Calculated properties

We ran r²SCAN-L on the manganese boride Mn<sub>3</sub>B<sub>4</sub> in #71 (-0.8% (100) biaxial strain) and found that its magnetic moment is 0.81 μB/atom.